DFT results

According to r2SCAN+D3(BJ), a V_O^× center (site 4 of 4) in monoclinic YTiSi2O7 (C2) (simulation box of 33 atoms) has a net magnetic moment of the simulation cell (spin only) of 3 μB and a maximum spin magnetic moment on a single atom of 0.769 μB.
According to DFT-PBEsol, the (110) face of cubic Li2O (Fm-3m) (4.9 Å thick film) has an ionisation energy of 4.78 eV.
According to DFT-PBEsol, a Ni_Rh center in tetragonal MnRhPt6 (I4/mmm) (1 in every 4 substituted) has an a-axis length of 5.481 Å, a c of 7.736 Å, an average of the 12 shortest interatomic distances from the doping site of 2.720 Å and a lattice volume change on a per-atom basis of -0.597 %.
At the r2SCAN+SOC level, Pb substituting for Ga (site 2 of 2) in Ag12Ga3Sn (P4/mmm) (1 in 6) shows a density of states within about 0.4 eV of the Fermi energy of 0.299 states/eV per atom.
According to DFT-r2SCAN, an Al_In center (site 2 of 2) in tetragonal Mg12RhIn3 (P4/mmm) (8.33% Al doping) has a density of states within about 0.4 eV of the Fermi energy of 0.386 states/eV per atom.
At the DFT-HSE06 level, a neutral Si vacancy (site 4 of 6) in GeSi6C (Pmm2) (32-atom cell, from the pure elements) (remark: doubtful: it includes the strain energy of another functional's geometry) shows a ΔEf of 2.85 eV.
At the DFT-r2SCAN level, the (11-20) face of rhombohedral Ti4C3O (R-3m) (6.1 Å thick film) shows a density of states within about 0.2 eV of the Fermi energy of 0.549 states/eV per atom.
According to DFT-PBEsol, the (110) face of tetragonal TiIr2In (P4/mmm) (8.4 Å thick film) has a density of states within about 0.2 eV of the Fermi energy of 0.643 states/eV per atom.
According to r2SCAN+SOC, a neutral C interstitial in PuH2 (Fm-3m) (24-atom cell) (remark: not the ground state) has a density of states within about 0.4 eV of the Fermi energy of 0.830 states/eV per atom, a net magnetic moment of the simulation cell (spin only) of 39.4 μB, a maximum spin magnetic moment on a single atom of 4.835 μB and a maximum absolute m_orb over all atomic sites of 1.716 μB.
At the DFT-PBEsol level, trigonal AlInGa2O6 (P31) shows an enthalpy of formation of -2.04 eV atom⁻¹.
According to PET-OMAD-S+D3(BJ) (machine-learned potential), P substituting for Se (site 5 of 5) in Ga5Al3Te3Se5 (P3m1) (1 in 15) has a substitution energy E_sub of 1.11 eV.
At the HISS level, the (11-20) face of hexagonal NaO (P63/mmc) (9.2 Å thick film) (remark: doubtful: it includes the strain energy of another functional's geometry) shows a surface energy γ of 0.77 J/m2.
At the DFT-HSE06 level, Na2Sc2Ti3SnO12 (R3) (remark: doubtful: it includes the strain energy of another functional's geometry) shows an alloy formation enthalpy from the R3 parent compounds NaScTi2O6 and NaScSn2O6 of 18.81 meV atom⁻¹.
At the DFT-HSE06 level, the (001) face of cubic PtSbTe (P213) (13.1 Å thick film) (remark: doubtful: it includes the strain energy of another functional's geometry) shows a surface energy γ of 0.35 J/m2.
At the DFT-PBEsol level, a neutral Si vacancy (site 1 of 2) in NaPd3Si2 (Imm2) (36-atom cell) shows a density of states within about 0.4 eV of the Fermi energy of 0.285 states/eV per atom.
At the r2SCAN-L level, the (010) face of monoclinic Au3GaSn (P21/m) (8.4 Å thick film) (remark: doubtful: it includes the strain energy of another functional's geometry) shows a surface energy γ of 0.59 J/m2.